* Ti6InGaO2 (space group Amm2, orthorhombic): r2SCAN volume 14 Å³/atom